First-principles data

| compound | symmetry | system | theory | remark | result |
|---|---|---|---|---|---|
| amorphous In-Ga-Zn oxide (In:Ga:Zn = 1:1:2) | - | Zn atom (bonded to 4 O; 3.95 Å from the defect) at interstitial H (charge +1; as a hydroxyl; nearest metals Zn at 2.6 Å, In at 2.6 Å, In at 2.8 Å, Zn at 2.8 Å and Ga at 3.0 Å) | LAK on r²SCAN geometries | such values missed their lab check; a learned potential made the glass | C_Q (e²qQ/h) of ⁶⁷Zn -9.1 MHz |
| the reaction SiHN(C(CH3)(NCH(CH3)2))(CH(CH3)2)* → iPr-amd* + SiH* on Co/Si-terminated CoSi(100) | - | iPr-amd: N,N'-diisopropylacetamidinate | rev-vdW-DF2 | not checked against measurements | reaction energy relative to isolated adsorbed species, without coadsorbate interactions -0.20 eV |
| gaseous TaF5(NCMe) | - | name: (acetonitrile)pentafluorotantalum | ωB97X-D3(BJ) | - | shortest centre–ligand Ta–F bond distance 1.853 Å; max. central atom-ligand distance d(Ta-F) 1.887 Å; internuclear separation R(Ta–N) 2.304 Å; min ∠F-Ta-F 89 degrees; maximum bond angle θ(F-Ta-F) 164 degrees; minimum bond angle θ(F–Ta–N) 82 degrees |
| 4H-CSi | - | point defect Cu_{Si}, 4H polytype, charge +1, spin 1, on the hexagonal site of Si, about C1 symmetry, nucleus: Si with 4 C at 1.87 to 1.89 Å, 1.87 Å from the atom with the most spin | hybrid DFT (HSE06) | the isotropic part lacks core polarization | smallest-magnitude principal value of the ²⁹Si hyperfine tensor 8.50 MHz; intermediate-magnitude principal value of the ²⁹Si hyperfine tensor 9.41 MHz; largest-magnitude principal value of the ²⁹Si hyperfine tensor 9.74 MHz |
| gas-phase ligand exchange Ir(C2H4)2Cp + AlH3 → IrH(C2H4)2 + AlH2Cp | - | - | transition-state theory with Eckart tunneling on ωB97M-V//ωB97X-D3(BJ) | not checked against measurements; one step's saddle wasn't found in DFT | base-10 logarithm of the high-pressure-limit probability of reaction per collision at 100 °C -13.1; base-10 logarithm of the high-pressure-limit probability of reaction per collision at 200 °C -9.9; base-10 logarithm of the high-pressure-limit probability of reaction per collision at 300 °C -8.5; base-10 logarithm of the high-pressure-limit probability of reaction per collision at 400 °C -7.8 |
| wurtzite-type Al0.67Sc0.33N(0001) capacitor with N-terminated VN(111) electrodes at zero bias | - | 8-cation-plane alloy slab with ordered zigzag chains of the minor cation, VN in the NaCl structure epitaxially strained to the slab, atomically abrupt contacts, no domain walls | self-consistent HSE06 on r²SCAN+rVV10 geometries | not checked against measurements; an electrode reconstructed; sensitive to spin; a hybrid is unreliable in the metal | Ez in the film (+z along the out-of-plane polarization) -0.2 MV/cm |
| V_O near the a-HfO2/a-In3GaZn2O8 interface | - | 2.9 Å into the amorphous In3GaZn2O8 from interface 1, total charge 0, reaction: the O vacancy + H2 → 2 H on its cations | hybrid DFT (HSE06) | one path at one site in one model; not checked against measurements | reverse activation energy 1.24 eV |
| non-crystalline In–Ga–Zn oxide with [In]:[Ga]:[Zn] = 1:2:1 | - | O atom (bonded to 1 In and 2 Ga at 1.90 to 2.17 Å), quenched sample no. 1, free of defects | DFT (r2SCAN) | such values missed their lab check; a learned potential made the glass | nuclear quadrupole coupling constant C_Q of ¹⁷O 5.00 MHz; electric field gradient asymmetry parameter 0.20 |
| am-SiO2 with a surface concentration of 4.1 Si-CH3 moieties per nm² | - | C atom (in a molecule with no bond to the surface; bonded to H and 2 C; one of 5 alike) of intact adsorbed benzaldehyde, adsorbed at an areal density of 0.69/nm² | HSE06 ΔSCF on r²SCAN+rVV10 geometries | not checked against measurements; one small patch, and a learned potential made the glass; at best metastable, as a reacted form is lower | core-level C 1s binding-energy shift (relative to C bonded to H and 2 C in gaseous benzaldehyde, 1.38 and 1.40 Å from its heavy neighbours) -0.98 eV |
| clean Si(111)-2×2 with adatoms | - | band of the Si-C stretch of CH3 bonded to Si (mixed with the wag of SiH2 bonded to C and Si; one mode per cell) at the reacting site after the step SiH3CH3(g) → SiH2CH3* + H* (at an adatom and the nearest rest atom (bare Si and bare Si)), computational cell 1.5 nm² in area | rev-vdW-DF2 | the product may have lower forms | mean length of the bonds involved in the stretch 1.884 Å |
| clean, distorted cubic TaN(100) surface | - | surface Ta atom (bonded to 5 N, and to O of the adsorbate; 0.6 Å below the adsorbate-free surface's top heavy atom) beside reacted acetic acid (split into C2H3O (on Ta) and OH (on Ta)), adsorbed at an areal density of 0.65/nm² | RPBE ΔSCF on r²SCAN+rVV10 geometries | its lab check passed, but had no case like this; the thin slab distorts; the surface is metastable, as it has a lower form; the slab is probably too thin, so it may be 0.4 eV off; other products may be lower | Ta 4f7/2 binding energy shift relative to the substrate peak -0.17 eV |
| reaction cyclo[C(CH2CH3)(Si)CHCHCHCH]* → (EtCp)* + Si* on Ni/Si-terminated NiSi(010) (axes b < a < c) | - | - | r²SCAN+rVV10//rev-vdW-DF2 | not checked against measurements | reaction energy relative to isolated adsorbed species, without coadsorbate interactions -0.53 eV |
| the gas-phase reaction ZrMe4 → ZrMe3 + Me | - | - | PBE0-D3(BJ) | not checked against measurements | bond dissociation energy at 298 K (as an enthalpy) 304.8 kJ/mol; entropy of reaction at 298 K and 1 bar 156 J/(mol K) |
| non-crystalline In–Ga–Zn oxide with [In]:[Ga]:[Zn] = 5:1:6 | - | O atom (neighbours Zn at 1.96 Å (which has 3 O), Zn at 1.97 Å (4 O), In at 2.11 Å (5 O), In at 2.16 Å (5 O); 2.71 Å from the defect) at an O vacancy (charge 0; the missing O was bonded to 2 In and 2 Zn; nearest metals Zn at 1.7 Å, In at 1.8 Å, In at 2.0 Å, Zn at 2.4 Å and Zn at 3.1 Å) | HSE06 on r²SCAN geometries | such values missed their lab check; a learned potential made the glass | nuclear quadrupole coupling constant C_Q of ¹⁷O 2.07 MHz; electric field gradient asymmetry parameter 0.73 |
| non-crystalline In–Ga–Zn oxide with [In]:[Ga]:[Zn] = 4:2:3 | - | O atom (bonded to 2 In and 2 Zn; 3.72 Å from the defect) at interstitial H (charge -1; as a hydroxyl; nearest metals Zn at 2.6 Å, In at 2.6 Å, In at 2.7 Å, Ga at 2.8 Å and Ga at 3.1 Å) | HSE06 on r²SCAN geometries | such values missed their lab check; a learned potential made the glass; it may ionize in a larger cell; metals trap two of the electrons, and in HSE06 such forms are almost never as stable as charge +1; the sign means little, as η is near 1 | nuclear quadrupole coupling constant C_Q of ¹⁷O 2.69 MHz |
| GaEt3 adsorbed on bare Ru(0001) | - | molecular adsorbate, areal density 0.99 nm⁻² | r²SCAN+rVV10 | at best metastable, as a reacted form is lower in r2SCAN+rVV10 | surface preparation energy (distortion to the adsorption geometry) 0.22 eV; deformation energy of the adsorbate 0.64 eV; interaction energy of adsorbate and substrate frozen in their adsorbed geometries -3.18 eV; non-local dispersion part of the adsorption energy -0.94 eV |
| gas-phase reaction SnMe3(OSiH3) → SnMe3 + OSiH3 | - | - | r²SCAN-D4//PBE0-D3(BJ) | not checked against measurements | bond dissociation energy at 298 K (as an enthalpy) 404.0 kJ/mol |
| reaction Mo((CH3)3CN)2(N(CH3)2)2* → Mo(CH3C(CH2)(CH3)N)((CH3)3CN)(N(CH3)2)2* + H* on Mo(110) precovered with 14.3 Zn per nm² | - | slab area 1.75 × 10⁻¹⁴ cm² per cell | RPBE//rev-vdW-DF2 | it binds differently on the clean surface | difference in gas-referenced transition-state energy between the covered and clean surfaces (covered − clean) 3.25 eV |
| wurtzite OZn | P63mc, No. 186 | N_{O}–H_{i} pair, charge +1, spin 1/2, about Cs symmetry, nucleus: Zn with 3 O at 1.96 to 1.98 Å and 1 N at 1.98 Å, 1.98 Å from the atom with the most spin, mean of 2 alike | PBEsol on HSE06 geometries | the isotropic part lacks core polarization | ⁶⁷Zn isotropic hyperfine interaction A_iso -16.3 MHz; ⁶⁷Zn dipolar hyperfine coupling T (A∥ = a_iso + 2T) -2.77 MHz |
| isolated neutral V–Ga atom pair | - | lowest electronic state found, head-on collision, vs. center-of-mass energy | scalar-relativistic MP2 | not checked against measurements | closest-approach distance at 1 eV 1.907 Å; closest-approach distance at 30 eV 1.254 Å; closest-approach distance at 100 eV 0.987 Å; closest-approach distance at 300 eV 0.745 Å; closest-approach distance at 1000 eV 0.528 Å; closest-approach distance at 3000 eV 0.3697 Å |
| appearance of F⁺ from gaseous TaO2F under electron impact (co-products: TaO2 + 2 e⁻) | - | - | B2GP-PLYP-D3(BJ)//ωB97X-D3(BJ) | not checked against measurements | thermochemical threshold at 0 K 23.29 eV |
| W on Ga's site near the interface of amorphous SiO2 on amorphous InGaZnO4 (model 2) | - | 2.5 Å deep in a-InGaZnO4, measured from interface 1 | HISS | one site in one model; shallow levels aren't counted; includes a wider rearrangement of the stack | thermodynamically stable charge state with EF at the valence band maximum of amorphous InGaZnO4 3 e; stable defect charge for the Fermi level at the bottom of the conduction band of amorphous InGaZnO4 2 e |
| the gas-phase protolysis MoCl5 + N2H4 → Mo(NH2NH)Cl4 + HCl | - | - | transition-state theory with Eckart tunneling on r²SCAN-D4//ωB97X-D3(BJ) | the same calculation in ωB97M-V missed its lab check on rates; overstated, as the saddle lies below the reactants | log10 of the high-pressure-limit rate constant (cm³ molecule⁻¹ s⁻¹) at 100 °C -10.0; log10 of the high-pressure-limit rate constant (cm³ molecule⁻¹ s⁻¹) at 200 °C -10.9; log10 of the high-pressure-limit rate constant (cm³ molecule⁻¹ s⁻¹) at 300 °C -11.6; log10 of the high-pressure-limit rate constant (cm³ molecule⁻¹ s⁻¹) at 400 °C -12.0 |
| gas-phase dissociative electron attachment e⁻ + AlMe3(C2H4) → AlMe2(C2H4)⁻ + CH3 | - | - | B2GP-PLYP-D3(BJ)//ωB97X-D3(BJ) | not checked against measurements | thermochemical threshold at 0 K 1.43 eV |